Q: What does r²SCAN give for IrScLiH₆ in F4̄3m?
A: The B_0 is 72 GPa.

Task: estimate the HSE result for silicon telluride in Cm.
Answer: average volume per atom 40.7 Å³ per atom

Q: What does r²SCAN give for Ag₄Pd₅Sm in P4/mmm?
A: The plasma energy ħω_p (r2SCAN) is 3.86 eV, the r2SCAN square-wire resistivity ρ (w = 8 nm, T = 300 K) is 26.3 μΩ-cm, the phonon-limited resistivity at 77 K from the Ziman formula (r2SCAN) is 1.57 μΩ-cm, the electron transport lifetime τ_tr at 300 K (Drude model, r2SCAN) is 38.8 fs, the phonon-limited temperature coefficient of resistivity α (r2SCAN, 300 K) is 0.350 % per K and the ρ_max/ρ_min over crystal directions in r2SCAN is 1.82.

Q: What does r2SCAN+U give for a (110) slab of nickel metasilicate in C2/c?
A: The specific surface energy is 1.07 J/m^2.

Q: What does r2SCAN+rVV10 give for the (332) surface of Na2Sn2S3 in I213?
A: The specific surface energy is 0.44 J/m^2.

Q: What does HSE give for NiSb₂O₄ in P4₂/mbc (remark: without scattering by spins)?
A: The κ_ph(300 K) along a from HSE06 Boltzmann transport calculations is 2.59 W/(m K), the HSE06 phonon thermal conductivity in the b direction at 300 K from Boltzmann transport theory is 2.59 W/(m K), the κ_L,c (300 K, BTE, HSE06) is 4.13 W/(m K), the direction-averaged LTC in the isotopically pure limit at 300 K (phonon BTE at the HSE06 level) is 3.13 W/(m K) and the lattice contribution to the thermal conductivity at 300 K, maximum over all directions (Boltzmann transport, HSE06) is 4.13 W/(m K).

Q: What does r²SCAN give for Sn₂SiS₄ in Pnma?
A: The ρ is 3.60 g/cm3, the energy relative to the most stable decomposition products is 44 meV per atom and the atomisation energy per atom is 3.86 eV per atom.
As measured, Sn2SiS4 (monoclinic, P21/c) has a density of 3.869 g/cm³ (X-ray density).

Task: estimate the r²SCAN result for ZrNb2SnH6 in I4/mmm.
Answer: average volume per atom 9.9 Å³ per atom

Q: What does time-dependent r2SCAN give for OsRuW in Ama2?
A: The main EELS peak energy (TDDFT) is 28.7 eV.

Q: What does r²SCAN give for Al₆Mg₅O₁₄ in C2/m?
A: The modulus of rigidity (G) is 117 GPa and the modulus of elasticity is 289 GPa.

Q: What does AMSET without the carriers' screening of phonons (r2SCAN's bands fitted to HSE06's, with spin-orbit coupling) give for silicon ditelluride in I4̄2d (temperature: 900, bands: hse06, carriers: electrons, doping: 19)?
A: The Seebeck coefficient calculated with AMSET at 900 K and an electron concentration of 10¹⁹ cm⁻³ is -431 uV/K, the (S²σ)_max (n-type, T = 900 K, AMSET) is 15.8 μW/(cm K²), the AMSET-calculated best-axis power factor (PF) at 900 K, maximized over electron concentration is 21.5 μW/(cm K²), the ratio of the maximum n-type power factor along the best axis to the worst-axis power factor at the same carrier concentration (AMSET, 900 K) is 1.7 and the ZT at optimal n-type doping (T = 900 K, assumed κ_L) is 0.91.

Q: What does GGA-PBEsol give for SnPt₂CsGe in I4mm?
A: The formation energy from the elements is -0.43 eV per atom.

Q: What does r2SCAN+U+rVV10 give for CrVO₄H₂ in C2/m?
A: The maximum magnetic moment on an individual atom is 2.42 μB, the saturation magnetisation μ_0M_s is 0.00 T and the E(lowest non-FM order) − E(FM) is -4 meV per magnetic atom.

Task: estimate the Boltzmann equation in PET-MAD, on a structure that the potential relaxed and DFT didn't result for yttrium aluminum garnet (YAG) (temperature: 600).
Answer: κ_C/(κ_P + κ_C) at 600 K (phonon BTE, ML potential) 26.87 %, Γ_4ph/Γ_total of heat-carrying modes (600 K, BTE, ML potential) 4.2 %, phonon mean free path at which the normalized cumulative κ_L reaches 0.5 (BTE with an MLFF, T = 600 K) 62.4 nm, BTE-calculated a-axis lattice thermal conductivity κ_L at T = 600 K using a machine learning potential (MLP) 5.19 W/(m K), lattice thermal conductivity κ_b at 600 K from BTE calculations with an ML potential 5.19 W/(m K) and c-axis lattice thermal conductivity at 600 K from the Boltzmann transport equation with a machine-learned potential 5.19 W/(m K)

Q: What does G₀W₀@r2SCAN (with r2SCAN's spin-orbit coupling added) give for Li₂I₃ in C2/m?
A: The calculated minimum direct band gap (G0W0+SOC) is 3.67 eV and the calculated G₀W₀+SOC gap difference E_g(direct) − E_g(fundamental) is 0.40 eV.

Q: What does DFT-LDA give for BaLaScZrO6 in P21/m?
A: The electronic dielectric constant is 5.02, the min ω_opt(Γ) is 77 cm^-1, the highest zone-centre vibrational frequency including the LO shift is 755 cm^-1 and the mean polar phonon frequency is 152 cm^-1.